Calculated properties

hydroxylated bixbyite In<sub>2</sub>O<sub>3</sub>(111) substrate with 3.4 × 10¹⁴ bridging OH groups/cm², surface In atom (bonded to 5 O, and to N of the adsorbate; 1.1 Å below the adsorbate-free surface's top heavy atom; one of 2 alike) beside the adsorbed product of the step O-H* + Sn(NMe2)4 → O-Sn(NMe2)3* + HNMe2, coverage 0.56 per nm²
functional: r²SCAN ΔSCF on r²SCAN+rVV10 geometries
remark: its lab check passed, but had no case like this; its calibration, in a metal, may not carry over; the product may have lower forms
In 3d5/2 binding energy (referenced to the vacuum level of the adsorbate-free surface, calibrated to one measured line): 448.16 eV